Calculated properties

| Compound | Case | Method | Remark | Result |
|---|---|---|---|---|
| gaseous Al(OH)3 | name: trihydroxoaluminium | PBE0-D3(BJ)//ωB97X-D3(BJ) | not checked against measurements; the ion is at best metastable | adiabatic electron affinity 0.13 eV; negative-ion vertical detachment energy 1.02 eV |
| gaseous Hf(OEt)4 | name: tetraethoxohafnium | B2GP-PLYP-D3(BJ)//ωB97X-D3(BJ) | not checked against measurements; the ion is at best metastable | adiabatic electron affinity -0.78 eV; negative-ion vertical detachment energy 1.09 eV |
| gaseous TaCl3(acac) | name: (acetylacetonato)trichlorotantalum | ωB97M-V//ωB97X-D3(BJ) | not checked against measurements; spin-contaminated | adiabatic electron affinity 1.79 eV |
| gaseous HfCp2(OH)2 | name: bis(cyclopentadienyl)dihydroxohafnium | ωB97M-V//ωB97X-D3(BJ) | not checked against measurements; more diffuse functions might bind the anion more; the ion is at best metastable | adiabatic electron affinity -0.52 eV; negative-ion vertical detachment energy 0.17 eV |
| gaseous SiH2(iBu) | name: dihydrido(isobutyl)silicon | PBE0-D3(BJ)//ωB97X-D3(BJ) | this method's mean absolute error is over its lab check's limit | adiabatic electron affinity 1.13 eV |
| gaseous NO3 | name: the neutral radical of the nitrato ligand | PBE0-D3(BJ)//ωB97X-D3(BJ) | this method's mean absolute error is over its lab check's limit | adiabatic electron affinity 3.80 eV |
| gaseous SeHMe | name: hydrido(methyl)selenium | B2GP-PLYP-D3(BJ)//ωB97X-D3(BJ) | not checked against measurements; the ion is at best metastable | adiabatic electron affinity for forming the anion as weakly bound fragments -0.48 eV |
| gaseous GaF2(SMe2) | name: (dimethyl sulfide)difluorogallium | ωB97M-V//ωB97X-D3(BJ) | not checked against measurements | adiabatic electron affinity for forming the anion as weakly bound fragments 2.46 eV |
| gaseous SiH(SiMe3) | name: hydrido(trimethylsilyl)silicon | ωB97M-V//ωB97X-D3(BJ) | not checked against measurements | adiabatic electron affinity 1.38 eV |
| gaseous LaO | name: lanthanum monoxide | ωB97M-V//ωB97X-D3(BJ) | not checked against measurements; the ion may have a lower form | adiabatic electron affinity 0.97 eV; negative-ion vertical detachment energy 1.07 eV |
| gaseous BEtCl2 | name: dichloro(ethyl)borane | CCSD(T)//ωB97X-D3(BJ) | not checked against measurements; the ion is at best metastable | adiabatic electron affinity 0.07 eV; negative-ion vertical detachment energy 1.15 eV |
| gaseous Hthd | name: 2,2,6,6-tetramethyl-3,5-heptanedione (enol) | PBE0-D3(BJ)//ωB97X-D3(BJ) | this method's mean absolute error is over its lab check's limit; more diffuse functions might bind the anion more; the ion is at best metastable; a dipole-bound anion wouldn't show in this basis | adiabatic electron affinity 0.10 eV |
| gaseous NHiPr | name: isopropylaminyl radical | PBE0-D3(BJ)//ωB97X-D3(BJ) | this method's mean absolute error is over its lab check's limit | adiabatic electron affinity 0.59 eV |
| gaseous HfH(NMe2)3 | name: tris(dimethylamido)hydridohafnium | r2SCAN-D4//ωB97X-D3(BJ) | not checked against measurements; more diffuse functions might bind the anion more; the ion is at best metastable | adiabatic electron affinity -0.52 eV; negative-ion vertical detachment energy 0.29 eV |
| gaseous InF2(py) | name: difluoro(pyridine)indium | ωB97M-V//ωB97X-D3(BJ) | not checked against measurements | adiabatic electron affinity for forming the anion as weakly bound fragments 2.54 eV |
| gaseous Rh(EtCp)(C2H4)2 | name: (ethylcyclopentadienyl)bis(ethylene)rhodium | PBE0-D3(BJ)//ωB97X-D3(BJ) | not checked against measurements; the ion is at best metastable | adiabatic electron affinity -0.14 eV; negative-ion vertical detachment energy 0.52 eV |